Computed values

## VSi2 (space group P6222), (11-21) surface, outer planes as cut: VSi2/VSi2/VSi/Si at depths of 0.0/0.4/0.7/0.8 Å
optB88-vdW//rev-vdW-DF2 results
remark: not checked against measurements
work function φ: 4.61 eV
lab value: VSi2 (P6222): work function = 3.2 eV (298 K)

## fluorinated bixbyite In2O3(111), with 3.4 F per nm², ligand transfer F* + SiHCl(CH3)2 → H* + SiFCl(CH3)2, which hands H to a top In atom (originally bonded to 3 O and 3 F), 1.78 nm² cell
transition-state theory on ωB97M-V//r²SCAN+rVV10 results
remark: r2SCAN+rVV10 missed its lab check on barriers
log10(rate/s⁻¹) per free site, from the gas at 1 Torr and 150 °C: -5.6
log10(rate/s⁻¹) per free site, from the gas at 1 Torr and 250 °C: -4.4
log10(rate/s⁻¹) per free site, from the gas at 1 Torr and 350 °C: -3.6
log10(k/s⁻¹) from the adsorbed state at 150 °C: 1.0
log10(k/s⁻¹) from the adsorbed state at 250 °C: 3.2
log10(k/s⁻¹) from the adsorbed state at 350 °C: 4.6

## gaseous IrCp(CO)2
PBE0-D3(BJ) results
electric dipole moment: 3.86 D
HOMO energy, E<sub>HOMO</sub>: -6.08 eV
calculated E<sub>gap</sub> (HOMO-LUMO): 5.30 eV
zero-point vibrational correction: 267.9 kJ mol⁻¹
molar entropy under standard conditions of pressure, 298 K: 407 J/(mol K)
harmonic wavenumber of the strongest infrared band: 2074 1/cm

## Cu (space group Fm-3m, #225), step running along the [1-12] direction on the (110) facet, Cu atom coordinated by 7 atoms within 3.03 Å, non-reconstructed (7 5 -1) vicinal with single-height steps separating terraces of width 6.2 Å
DFT-PBEsol results
outward relaxation perpendicular to the vicinal surface relative to the bulk-terminated position: -0.08 Å
mean signed deviation of bond lengths from their bulk values: -2.0 %
occupied d-band center relative to the Fermi level: -2.40 eV

## interstitial F in amorphous In-Ga-Zn-O with an In:Ga:Zn atomic ratio of 3:2:1, fluoride site at q = -1, F–In bond lengths 2.15 and 2.27 Å, Fermi level at the CBM, referenced to ½F<sub>2</sub>
hybrid DFT (HSE06) results
remark: a learned potential made the glass; not checked against measurements; one site in one model
E<sub>f</sub> (q = -1): -3.09 eV

## N<sub>2</sub>O adsorbed on the fluorinated m-ZrO<sub>2</sub>(-111) surface with a surface F density of 18.0 nm⁻², non-dissociative adsorption, θ = 0.75 nm⁻²
ωB97M-V//r²SCAN+rVV10 results
remark: not checked against measurements; the surface is metastable, as it has a lower form
adsorption energy (negative if bound): -0.44 eV

## rutile TiO<sub>2</sub>, H–H complex (H<sub>i</sub>–H<sub>i</sub>), charge 0, spin 1, about C1 symmetry, nucleus: O with 3 Ti at 1.87 to 2.02 Å, 2.02 Å from the atom with the most spin, mean of 2 alike
DD-PBE0 on HSE06 geometries results
remark: the sign means little, as η is near 1
C<sub>Q</sub>(¹⁷O): 1.17 MHz

## InGaZnO<sub>4</sub> (space group P2/m, #10), O-site Se (SeO), cation-ordered supercell, global-minimum configuration found per charge state
hybrid DFT (HSE06) results
remark: not checked against measurements
change in charged-state formation energy at E<sub>F</sub> = VBM, q = +2, hydrostatic ΔV/V = -1.5%: 378 meV
change in charged-state formation energy at E<sub>F</sub> = VBM, q = +2, hydrostatic ΔV/V = +1.5%: -398 meV
strain-induced shift in formation energy under -2% in-plane biaxial strain on (001), q = +2, E<sub>F</sub> = E<sub>VBM</sub>: -127 meV
strain-induced shift in formation energy under +2% in-plane biaxial strain on (001), q = +2, E<sub>F</sub> = E<sub>VBM</sub>: -40 meV
ΔE^f (q = +2, E<sub>F</sub> = E<sub>v</sub>, σ ∥ [100], ε = -1%): 1 meV
ΔE^f (q = +2, E<sub>F</sub> = E<sub>v</sub>, σ ∥ [100], ε = +1%): -6 meV

## Ba + Hf system (two neutral atoms in free space), lowest-energy state found, with respect to the isolated atoms
scalar-relativistic r²SCAN results
remark: not checked against measurements
interaction energy at a separation of 0.9 Å: 478.9 eV
interaction energy at a separation of 1 Å: 306.5 eV

## SiO2 (space group P3121), α-quartz structure, in tension along [10-1-1], other stresses relaxed
RPBE results
remark: the same calculation in r2SCAN missed its lab check; the structure may change to another form before the highest stress; the functionals may not fail in the same way; the indices depend on the axes' setting, which may be turned 180° about c from the usual one
theoretical tensile strength, taken at the first true-stress peak: 42.0 GPa

## rock-salt MgO supercell with 1 of its 16 Mg atoms replaced by Be, (111) film at +1% biaxial strain, space group Cm, pseudocubic axes a ≤ b ≤ c
DFT-PBEsol results
remark: not checked against measurements; includes local shifts around the defects
average polar displacement of Mg along a: 0.018 Å
b component of the average Mg polar displacement: 0.019 Å
avg. Mg polar shift ∥ c: 0.019 Å
ionic polarization P<sub>ion</sub> (nominal charges): 11.8 μC/cm2

## β-Si<sub>3</sub>N<sub>4</sub>(0001) surface with OH and NH densities of 6.0 and 6.0 nm⁻², respectively, reaction MoO2Br2 → MoO2Br2(HO)* (in which the surface's Si-O bond parts, with what it took from the surface in brackets), 1.50 nm² surface unit cell, gas-phase pressure of 10 Pa
transition-state theory on optB88-vdW//r²SCAN+rVV10 results
remark: r2SCAN+rVV10 missed its lab check on sticking probabilities; the product can fall back, so it assumes a further step that takes 1 s; the slab has a lower form; with estimated vibrations
log10 of the net turnover frequency in s⁻¹ at 150 °C, neglecting competing reactions: -8.8
log10 of the net turnover frequency in s⁻¹ at 250 °C, neglecting competing reactions: -7.8
log10 of the net turnover frequency in s⁻¹ at 350 °C, neglecting competing reactions: -8.6
log10 of the net turnover frequency in s⁻¹ at 450 °C, neglecting competing reactions: -9.3

## P42/nmc Hf<sub>0.5</sub>Zr<sub>0.5</sub>O<sub>2</sub> containing 6.25 cation% Ge and non-compensating O vacancies on 3.12% of the O sublattice, σ = 0, single SQS configuration, Hf<sub>15</sub>Zr<sub>15</sub>Ge<sub>2</sub>O<sub>62</sub>
r²SCAN+rVV10 results
effective coordination number of O: 3.2
average bond length l<sub>av</sub> of O: 2.127 Å

## the reaction RhCp(CO)2* → RhCp(CO)* + CO* on Rh(111) precovered with 10.2 O per nm², 1.57 nm² cell
rev-vdW-DF2 results
breaking Rh-C bond distance at the TS: 3.01 Å
magnitude of the TS imaginary frequency with the slab atoms held fixed: 52 1/cm
net QTAIM charge on the adsorbate in the transition state: 0.40 e
zero-point vibrational energy correction to the forward reaction barrier: 0.00 eV

## CaSi<sub>2</sub> (space group R-3m, #166), Si-site C (CSi), 6c Si position, closest atom Si at 2.43 Å
RPBE results
remark: not checked against measurements
defect formation energy relative to the lowest-energy C site at the Ca-rich limit where a native defect becomes spontaneous: 0.77 eV
defect formation energy relative to the lowest-energy C site at the Si-rich limit where a native defect becomes spontaneous: 0.77 eV
relative formation energy of C (most stable site = 0) at chemical potentials midway between the two limits: 0.77 eV

## OH-terminated amorphous Al<sub>2</sub>O<sub>3</sub> (7.2 OH nm⁻²), reaction [C11H19O2]* + MoO2Cl2 → Cl* + [C11H19O2]MoO2Cl* at a full inhibitor layer of 2,2,6,6-tetramethyl-3,5-heptanedione (enol) (bound by Hthd + OH* → C11H19O2* + H2O; 1.8 per nm²), less one molecule per cell,, 1.11 nm² surface unit cell, gas-phase pressure of 10 Pa
transition-state theory on rev-vdW-DF2//r²SCAN+rVV10 results
remark: not checked against measurements; in the adsorbed product the ligand only bridges to the surface; one patch of a glass that a learned potential made; the product can fall back, so it assumes a further step that takes 1 s; the slab has a lower form; with estimated vibrations
log10 of the net turnover frequency in s⁻¹ at 250 °C, neglecting competing reactions: -6.0
log10 of the net turnover frequency in s⁻¹ at 400 °C, neglecting competing reactions: -7.2
log10 of the net turnover frequency in s⁻¹ at 550 °C, neglecting competing reactions: -8.4

## cleavage of the AlI<sub>2</sub>–Br bond in gas-phase AlBrI<sub>2</sub>
ωB97M-V//ωB97X-D3(BJ) results
remark: not checked against measurements
bond strength (BDE, 0 K): 4.10 eV

## ligand redistribution NbI<sub>5</sub>(g) + BH<sub>3</sub>(g) → NbHI<sub>4</sub>(g) + BH<sub>2</sub>I(g)
ωB97X-D3(BJ) results
change in entropy from reactants to products at 298 K and 1 bar: 25.2 J/(mol K)
zero-point energy difference (products minus reactants): 3.3 kJ mol⁻¹

## P21/c HfO<sub>2</sub> with 6.25% of the cations replaced by Sc, charge-balanced by O vacancies at 1.56% site concentration, Hf<sub>30</sub>Sc<sub>2</sub>O<sub>63</sub> SQS supercell, one configuration, matched to the polar phase's (111) plane at -1% biaxial strain, own lowest-energy orientation
r²SCAN+rVV10 results
remark: the monoclinic phase is strongly distorted
density: 9.715 g/cc
effective polar phonon frequency ω<sub>eff</sub>: 299 1/cm

## polar Pca2₁ Hf<sub>0.5</sub>Zr<sub>0.5</sub>O<sub>2</sub> with cation-site fractions of 3.12% Ge and 3.12% Ti, σ = 0, single SQS configuration, Hf<sub>15</sub>Zr<sub>15</sub>GeTiO<sub>64</sub>
r²SCAN+rVV10 results
⟨ε^S⟩, static relative permittivity: 25.0
low-frequency dielectric constant along [100], the long axis, at constant strain: 20.7
static dielectric constant along b at fixed strain: 27.4
low-frequency dielectric constant along [001], the polar axis, at constant strain: 27.0

## antipolar Pbca HfO<sub>2</sub> (100) slab in vacuum (8 cation layers), Miller indices referred to a 10.0 × 5.2 × 5.0 Å cell, clean surface
HSE06 on r²SCAN+rVV10 geometries results
remark: not checked against measurements; the k-mesh can miss a band edge
depth of the bulk conduction band minimum below the mean vacuum level of the two faces: 2.64 eV

## cleavage of Pt(CH<sub>3</sub>)<sub>2</sub>(CO)<sub>2</sub>* into Pt(CH<sub>3</sub>)(CO)<sub>2</sub>* and CH<sub>3</sub>* on PtSi(011) terminated by Si (axis convention b < a < c)
optB88-vdW//rev-vdW-DF2 results
remark: this method puts whole depositions too far uphill
ΔE of reaction with adsorbates at infinite separation: -1.37 eV

## wurtzite AlN, Ge–vacancy complex (GeAl–VAl), most stable configuration on the diffusion path
hybrid DFT (HSE06) results
remark: a rival form or path lies close; not checked against measurements
lowest principal value of the force dipole tensor at defect charge q = -2, Fermi level at the top of the valence band (positive when it dilates the crystal): -7.3 eV
intermediate principal double-force moment of the defect (elastic dipole, positive = expansive), charge -2, Fermi level at the top of the valence band: 16.7 eV
highest elastic dipole principal value for the defect with charge -2, Fermi level at the top of the valence band (expansion positive): 16.9 eV

## Pd<sub>2</sub>Si (space group P-62m, #189), free-standing [2-1-10] nanowire (d = 0.58 nm), 12 atoms/cell, cell formula Pd<sub>8</sub>Si<sub>4</sub>
RPBE on rescaled r²SCAN geometries results
remark: not checked against measurements; partly reconstructed from the ideal cut
energy per atom relative to the bulk crystal at 0 K: 0.802 eV atom⁻¹
(E − E<sub>bulk</sub>)/A at 0 K (A the nominal surface area): 1.28 J m-2

## H_i point defect near the interface of a-SiO<sub>2</sub> on a-InGaZnO<sub>4</sub>, host a-InGaZnO<sub>4</sub>, depth from interface 1: 5.3 Å, bonded neighbors: 1 O at q = +1, 1 Ga at q = -1
HISS results
remark: one site in one model; one charge is only metastable; the glass itself may hold the carrier; the same calculation in HSE06 missed its lab check
+1/-1 CTL referenced to the VBM of amorphous InGaZnO<sub>4</sub>: 4.10 eV

## oxygen vacancy (V_O) close to the interface between amorphous HfO<sub>2</sub> and amorphous SiO<sub>2</sub>, 0.8 Å into the amorphous SiO2 from interface 1, total charge +2, reaction: H in the O vacancy + H on a nearby anion → the vacancy + H2
HSE06 + transition-state theory with a kT/h prefactor results
remark: one path at one site in one model; an end point may not be fully relaxed; may include a change elsewhere in the stack; more than one step, with one saddle converged; the products have a lower arrangement; not checked against measurements
log10 k<sub>r</sub> (s⁻¹, ZPE-corrected, T = 125 °C): -1.2
log10 k<sub>r</sub> (s⁻¹, ZPE-corrected, T = 400 °C): 4.8

## Ti (space group P6<sub>3</sub>/mmc, #194), Al substituting for Ti at an ⟨a⟩-type edge dislocation on the prismatic plane, b = 1/3⟨11-20⟩, line direction [0001], slip plane (1-100), one defect per 9.2 Å of dislocation line
DFT-PBEsol results
distance between Al and its closest neighboring atom at the core: 2.62 Å
q_Löwdin(Al) at the dislocation core: -0.93 e
distance of the lowest-energy site from the dislocation core centre: 1.3 Å
ΔV/V (Voronoi) of its most favorable site in the clean core: -4.4 %

## clean RuAl(110) surface, surface Ru atom (bonded to 6 Al and 4 Ru, and to 2 O and Ru of the adsorbate; 0.1 Å above the adsorbate-free surface's top heavy atom; one of 2 alike) beside intact adsorbed RuO4, at a coverage of 1.00/nm²
r²SCAN ΔSCF on r²SCAN+rVV10 geometries results
remark: its lab check passed, but had no case like this; partly dissociated, with a bond stretched by over 18%; its calibration, in a metal, may not carry over; at best metastable, as a reacted form is lower
Ru 3d5/2 XPS peak position on a Fermi-referenced binding-energy scale calibrated with one measured line: 279.47 eV

## the gas-phase reaction WCl5 + Si(NH2)4 → W(NH2)Cl4 + SiCl(NH2)3, second reactant: a molecular model of an amino group; surface modeled: silicon nitride
transition-state theory with Eckart tunneling on PBE0-D3(BJ)//ωB97X-D3(BJ) results
remark: not checked against measurements; another of the model's groups binds in the highest saddle, which may lie too low; overstated, as the saddle lies below the reactants; strong spin-orbit coupling is left out
log10 k at 100 °C (high-pressure limit, k in cm³ molecule⁻¹ s⁻¹): -13.4
log10 k at 200 °C (high-pressure limit, k in cm³ molecule⁻¹ s⁻¹): -14.1
log10 k at 300 °C (high-pressure limit, k in cm³ molecule⁻¹ s⁻¹): -14.5
log10 k at 400 °C (high-pressure limit, k in cm³ molecule⁻¹ s⁻¹): -14.8

## fluorinated monoclinic ZrO2(-111), with 18.0 F per nm², reaction Zr(OCH3)2* + F* + CH3OH(g) → Zr(OCH3)3* + HF(g) at a top Zr atom (originally bonded to already come out onto the surface, 6.4 Å from its site, and has 6 F), in a rebuilt form of the surface, 1.33 nm² cell
rev-vdW-DF2//r²SCAN+rVV10 results
remark: not checked against measurements; includes a rearrangement of the surface; the surface has many rebuilt forms, and lower ones may exist; the surface is metastable, as it has a lower form
ligand uptake energy (negative = exothermic): 0.21 eV

## Σ19 (331)[1-10] symmetric tilt grain boundary in fcc Al
DFT (r2SCAN) results
d<sub>min</sub>(Al-Al): 2.59 Å

## single H atom inserted into amorphous Cu<sub>50</sub>Zr<sub>50</sub>, in one cell, at the highest saddle of the easiest endless path, with nearby atoms Cu 1.72, Zr 2.03, Zr 2.05, Zr 2.53 Å away, without zero-point energy
PBEsol on rescaled r²SCAN geometries results
remark: the same calculation in r2SCAN missed its lab check on diffusion barriers; for H in metallic glasses such barriers are mostly above the measured ones; a learned potential made the glass
per-atom permeation barrier relative to gaseous H<sub>2</sub>: -0.33 eV
energy barrier to diffusion E<sub>diff</sub>: 0.61 eV